Calculated properties

[DFT (r2SCAN)] monoclinic AgInO₈S₂ (C2/m): r2SCAN gap without the coupling = 2.90 eV
[DFT (r2SCAN)] BiZnO2F (P4mm): r2SCAN gap without the coupling = 1.54 eV
[DFT (r2SCAN)] monoclinic BiPaS₄ (P2/m): r2SCAN gap without the coupling = 1.76 eV
[DFT (r2SCAN)] monoclinic Ba₂O₈Pb₃ (C2/m): r2SCAN gap without the coupling = 1.56 eV
[DFT (r2SCAN)] monoclinic CH₄N₈O₄ (Pc): r2SCAN gap without the coupling = 3.09 eV
[DFT (r2SCAN)] triclinic C₄H₉NO₂S (P1̄): r2SCAN gap without the coupling = 4.62 eV
[DFT (r2SCAN)] tetragonal Br₄Cl₂Cs₂Pt (I4/mmm): r2SCAN gap without the coupling = 1.40 eV
[DFT (r2SCAN)] W3Te4Se2 (P-6m2): r2SCAN gap without the coupling = 0.45 eV
[DFT (r2SCAN)] monoclinic BaN₄Nb₂ (Cc): r2SCAN gap without the coupling = 2.51 eV
[DFT (r2SCAN)] orthorhombic H₅OsSc (Cmcm): r2SCAN gap without the coupling = 1.36 eV
[DFT (r2SCAN)] monoclinic H₂HgS (C2/m): r2SCAN gap without the coupling = 1.45 eV
[DFT (r2SCAN)] orthorhombic F₄LiTl₃ (Pmn2₁): r2SCAN gap without the coupling = 3.20 eV
[DFT (r2SCAN)] monoclinic Br₆PbZr (C2/m): r2SCAN gap without the coupling = 2.69 eV
[DFT (r2SCAN)] cubic F₆Fr₂LiSc (Fm3̄m): r2SCAN gap without the coupling = 7.18 eV
[DFT (r2SCAN)] barium vanadate chloride apatite: r2SCAN gap without the coupling = 4.40 eV
[DFT (r2SCAN)] monoclinic BrIPd (P2₁/c): r2SCAN gap without the coupling = 0.82 eV